compound, space group, system, functional, remark, result
beta-Si3N4, -, "iron interstitial (Fe_i), in its lowest form at each charge", r2SCAN, not checked against measurements, "relaxation volume (charge +1, Fermi level at the valence band top) 1.8 Å³; relaxation volume (charge +1, Fermi level at the conduction band bottom) 4.1 Å³"
Al3Lu, Pm-3m, interstitial C next to a vacancy of Lu, r2SCAN, -, relaxation volume (216-site supercell) -3.6 Å³; distance from the defect atom to the nearest Al atom 1.99 Å; distance from the C defect atom to the center of the vacant site 1.92 Å; Bader charge of the C defect atom -3.20 e
C, Fd-3m, "carbon–boron defect pair (C_i–B_C), in its lowest form at each charge", HSE06, -, "relaxation volume (charge +1, Fermi level at the valence band top) 10.8 Å³; relaxation volume (charge +1, Fermi level at the conduction band bottom) 11.7 Å³; slope of the formation energy with tensile biaxial strain in the (001) plane (charge +1, Fermi level at the valence band top, minimum over orientations) -676 meV/%; slope of the formation energy with tensile biaxial strain in the (001) plane (charge +1, Fermi level at the valence band top, maximum over orientations) -326 meV/%; slope of the formation energy with tensile strain under uniaxial stress along [110] (charge +1, Fermi level at the valence band top, minimum over orientations) -334 meV/%; slope of the formation energy with tensile strain under uniaxial stress along [110] (charge +1, Fermi level at the valence band top, maximum over orientations) -109 meV/%"
alpha-Al2O3, R-3c, "Ca on Al's site next to F on O's site, in its lowest form at each charge", HSE06, not checked against measurements, "relaxation volume (charge -2, Fermi level at the valence band top) 18.1 Å³; relaxation volume (charge -2, Fermi level at the conduction band bottom) 1.7 Å³; slope of the formation energy with tensile biaxial strain in the (001) plane (charge -2, Fermi level at the valence band top) -744 meV/%; slope of the formation energy with tensile strain under uniaxial stress along [100] (charge -2, Fermi level at the valence band top, minimum over orientations) -287 meV/%; slope of the formation energy with tensile strain under uniaxial stress along [100] (charge -2, Fermi level at the valence band top, maximum over orientations) -244 meV/%"
4H-SiC, -, "magnesium–magnesium defect pair (Mg_Si–Mg_Si), in its lowest form at each charge", HSE06, the spin is unsure; not checked against measurements, "relaxation volume (charge +1, Fermi level at the valence band top) 15.1 Å³; relaxation volume (charge +1, Fermi level at the conduction band bottom) 15.5 Å³; slope of the formation energy with tensile biaxial strain in the (001) plane (charge +1, Fermi level at the valence band top) -419 meV/%; slope of the formation energy with tensile strain under uniaxial stress along [100] (charge +1, Fermi level at the valence band top, minimum over orientations) -169 meV/%; slope of the formation energy with tensile strain under uniaxial stress along [100] (charge +1, Fermi level at the valence band top, maximum over orientations) -160 meV/%"
MgO, -, "lithium–boron defect pair (Li_Mg–B_Mg), in its lowest form at each charge", HSEsol, not checked against measurements, "relaxation volume (charge +1, Fermi level at the valence band top) 1.3 Å³; relaxation volume (charge +1, Fermi level at the conduction band bottom) 11.4 Å³"
β-Ga2O3, C2/m, "Mg on Ga's site next to Sn on Ga's site, in its lowest form at each charge", DD-r²SCAN, not checked against measurements, relaxation volume (charge 0) 8.6 Å³; slope of the formation energy with tensile biaxial strain in the (001) plane (charge 0) -149 meV/%; slope of the formation energy with tensile strain under uniaxial stress along [100] (charge 0) -34 meV/%
Ag, Fm-3m, "carbon interstitial migration, at the highest saddle for diffusion in three dimensions, C next to 4 Ag", r2SCAN, "rough, from a coarse k-mesh", relaxation volume 9.2 Å³
zinc-blende SiGe, F-43m, "interstitial W, an ordered alloy, in the lowest form on its migration path", HSE06, not checked against measurements, relaxation volume (charge 0) 4.3 Å³
monoclinic ZrO2, P21/c, "gallium–gallium defect pair (Ga_Zr–Ga_Zr), in its lowest form at each charge", HSE06, not checked against measurements, relaxation volume (charge 0) -1.4 Å³; slope of the formation energy with tensile biaxial strain in the (001) plane (charge 0) 158 meV/%; slope of the formation energy with tensile strain under uniaxial stress along [100] (charge 0) 43 meV/%
HfO2, Pca21, "Sr on Hf's site next to Y on Hf's site, in its lowest form at each charge", DD-r²SCAN, the pair may not be bound; not checked against measurements, "relaxation volume (charge -3, Fermi level at the valence band top) 23.7 Å³; relaxation volume (charge -3, Fermi level at the conduction band bottom) 18.2 Å³; slope of the formation energy with tensile biaxial strain in the (001) plane (charge -3, Fermi level at the valence band top) -442 meV/%; slope of the formation energy with tensile strain under uniaxial stress along [100] (charge -3, Fermi level at the valence band top) -64 meV/%"
alpha-quartz SiO2, -, "lithium–germanium defect pair (Li_i–Ge_Si), in its lowest form at each charge", HSE06, not checked against measurements, "relaxation volume (charge -1, Fermi level at the valence band top) 34.7 Å³; relaxation volume (charge -1, Fermi level at the conduction band bottom) 17.9 Å³; slope of the formation energy with tensile biaxial strain in the (001) plane (charge -1, Fermi level at the valence band top) -153 meV/%; slope of the formation energy with tensile strain under uniaxial stress along [100] (charge -1, Fermi level at the valence band top, minimum over orientations) -105 meV/%; slope of the formation energy with tensile strain under uniaxial stress along [100] (charge -1, Fermi level at the valence band top, maximum over orientations) -23 meV/%"
InP, -, "tin–cadmium defect pair (Sn_In–Cd_In), in its lowest form at each charge", r2SCAN, -, "relaxation volume (charge 0) -0.2 Å³; slope of the formation energy with tensile biaxial strain in the (001) plane (charge 0, minimum over orientations) -1 meV/%; slope of the formation energy with tensile biaxial strain in the (001) plane (charge 0, maximum over orientations) 2 meV/%; slope of the formation energy with tensile strain under uniaxial stress along [110] (charge 0, minimum over orientations) -1 meV/%; slope of the formation energy with tensile strain under uniaxial stress along [110] (charge 0, maximum over orientations) 1 meV/%"
zinc blende BN, -, "magnesium–carbon defect pair (Mg_B–C_N), in its lowest form at each charge", DD-r²SCAN, not checked against measurements, "relaxation volume (charge +1, Fermi level at the valence band top) 11.7 Å³; relaxation volume (charge +1, Fermi level at the conduction band bottom) 12.3 Å³; slope of the formation energy with tensile biaxial strain in the (001) plane (charge +1, Fermi level at the valence band top, minimum over orientations) -571 meV/%; slope of the formation energy with tensile biaxial strain in the (001) plane (charge +1, Fermi level at the valence band top, maximum over orientations) -307 meV/%; slope of the formation energy with tensile strain under uniaxial stress along [110] (charge +1, Fermi level at the valence band top, minimum over orientations) -336 meV/%; slope of the formation energy with tensile strain under uniaxial stress along [110] (charge +1, Fermi level at the valence band top, maximum over orientations) -101 meV/%"
wurtzite AlN, P63mc, "Ca on Al's site next to interstitial H, in its lowest form at each charge", r2SCAN, not checked against measurements, relaxation volume (charge 0) 13.8 Å³; slope of the formation energy with tensile biaxial strain in the (001) plane (charge 0) -311 meV/%; slope of the formation energy with tensile strain under uniaxial stress along [100] (charge 0) -111 meV/%
Hf, P63/mmc, "one boron atom captured by a single vacancy, B next to 6 Hf", r2SCAN, "rough, from a coarse k-mesh", relaxation volume 3.7 Å³